amorphous-phase Ti₄₅Al₃₀O₂₅, from a melt-quench simulation
functional: r2SCAN on PBEsol geometries
remark: a learned potential made the glass
density of states at the Fermi level: 0.57 states/(eV atom)

CH2OH adsorbed on Mo(321) precovered with 3.6 N(CH3)2 per nm², 1.11 nm² cell
functional: rev-vdW-DF2
remark: this method missed its lab check on clean surfaces
formation energy (against CH4(g), H2O(g) and H2(g)): 1.42 eV
change in adsorption energy from the clean surface (positive if weaker): 1.12 eV